Simulation summary

bare W(100), one impact of a neutral 8 eV He atom, incident along the normal, on a line that passes 1.16 Å from W at the top and 1.63 Å from W at the top, slab at 0 K, depths below the host's highest atom, negative above it by r2SCAN molecular dynamics (remark: one trajectory, not a mean) => projectile kinetic energy at 23.8 fs 3.18 eV, projectile kinetic energy at 28.3 fs 5.71 eV, projectile kinetic energy at 32.1 fs 6.54 eV, projectile kinetic energy at 35.7 fs 6.91 eV, projectile kinetic energy at 39.2 fs 7.05 eV, projectile kinetic energy at 42.7 fs 7.09 eV
F-terminated Si(100)-(2×1) (one F per dimer atom), one impact of a neutral 35 eV Ar atom, incident along the normal, on a line that passes 1.31 Å from Si 2.5 Å below the top and 0.63 Å from Si 3.9 Å below the top, slab at 0 K, depths below the host's highest atom, negative above it by r2SCAN molecular dynamics (remark: one trajectory, not a mean) => projectile kinetic energy at 570.8 fs 0.04 eV